DFT results

Formula & Theory & Remark & Thermochemical threshold at 0 K [eV] \\
\hline
gas-phase dissociative ionization e⁻ + BMe3(NHMe2) → BMe3 + HNMe2⁺ + 2 e⁻ & PBE0-D3(BJ)//ωB97X-D3(BJ) & not checked against measurements & 8.78 \\
gas-phase dissociative electron attachment e⁻ + SeH(OSiMe3) → Se(OSiMe3) + H⁻ & B2GP-PLYP-D3(BJ)//ωB97X-D3(BJ) & not checked against measurements & 2.35 \\